{"compound": "Al2O3 (amorphous, 7.2 surface OH per nm²)", "system": "Ga atom (bonded to 3 C, and to O of the surface) of intact adsorbed GaMe3, θ = 0.90 nm⁻²", "method": "r2SCAN ΔSCF on r2SCAN+rVV10 geometries", "remark": "its lab check passed, but had no case like this; one small patch, and a learned potential made the glass; the surface is metastable, as it has a lower form; its calibration, in a metal, may not carry over; a bond of the surface opens", "gallium 2p3/2 ionisation energy referred to the adsorbate-free surface's vacuum level after calibration against a single measured line [eV]": 1120.95}
{"compound": "InGaZnO4 (amorphous, 6.9 surface OH per nm²)", "system": "surface Ga atom (bonded to 4 O, and to O of the adsorbate; 2.6 Å below the adsorbate-free surface's top heavy atom) beside intact adsorbed EtOH, θ = 0.86 nm⁻²", "method": "PBEsol ΔSCF on r2SCAN+rVV10 geometries", "remark": "its lab check passed, but had no case like this; one small patch, and a learned potential made the glass; the surface is metastable, as it has a lower form; its calibration, in a metal, may not carry over", "gallium 2p3/2 ionisation energy referred to the adsorbate-free surface's vacuum level after calibration against a single measured line [eV]": 1121.98}
{"compound": "bare GaAs(110)", "system": "surface Ga atom (bonded to 3 As, and to O of the adsorbate; 0.5 Å below the adsorbate-free surface's top heavy atom) beside intact adsorbed EtOH, coverage 0.74 per nm²", "method": "HSE06 ΔSCF on r2SCAN+rVV10 geometries", "remark": "its lab check passed, but had no case like this; its calibration, in a metal, may not carry over", "gallium 2p3/2 ionisation energy referred to the adsorbate-free surface's vacuum level after calibration against a single measured line [eV]": 1122.02}
{"compound": "GaN(10-10), with one F on each top Ga and one H on each top N", "system": "surface Ga atom (bonded to 4 N; 2.5 Å below the surface's top heavy atom; one of 6 alike)", "method": "HSE06 ΔSCF on r2SCAN+rVV10 geometries", "remark": "its lab check passed, but had no case like this; its calibration, in a metal, may not carry over", "Ga 2p3/2 BE (vs. E_vac, one-point calibration to experiment) [eV]": 1124.09}
{"compound": "α-cristobalite SiO2(101) with 4.9 single silanols per nm²", "system": "Ga atom (in C2H8GaHfO3; bonded to 2 O and 2 C) of the adsorbed product of the step Hf-O-H* + GaMe3 → Hf-O-GaMe2* + CH4 (earlier: HfCl4 binds at O-H and loses Cl as HCl, then H2O replaces the grafted group's Cl with OH, releasing HCl (three times)), coverage 0.61 per nm²", "method": "HSE06 ΔSCF on r2SCAN+rVV10 geometries", "remark": "its lab check passed, but had no case like this; its calibration, in a metal, may not carry over; the product may have lower forms", "gallium 2p3/2 ionisation energy referred to the adsorbate-free surface's vacuum level after calibration against a single measured line [eV]": 1122.89}
{"compound": "Si(100)-(2×1) with one OH and one H coadsorbed on each dimer in a non-alternating arrangement along the row", "system": "Ga atom (bonded to 3 C, and to O of the surface) of intact adsorbed GaEt3, θ = 0.85 nm⁻²", "method": "PBEsol ΔSCF on r2SCAN+rVV10 geometries", "remark": "its lab check passed, but had no case like this; its calibration, in a metal, may not carry over", "gallium 2p3/2 ionisation energy referred to the adsorbate-free surface's vacuum level after calibration against a single measured line [eV]": 1120.52}
{"compound": "hydroxylated β-Ga2O3(010) (5.8 terminal OH/nm², 5.8 bridging OH/nm²)", "system": "surface Ga atom (bonded to 4 O, and to N of the adsorbate; 1.8 Å below the adsorbate-free surface's top heavy atom) beside the adsorbed product of the step OH* + aniline → NHPh* + H2O, θ = 0.73 nm⁻²", "method": "r2SCAN ΔSCF on r2SCAN+rVV10 geometries", "remark": "its lab check passed, but had no case like this; its calibration, in a metal, may not carry over; the product may have lower forms", "gallium 2p3/2 ionisation energy referred to the adsorbate-free surface's vacuum level after calibration against a single measured line [eV]": 1122.22}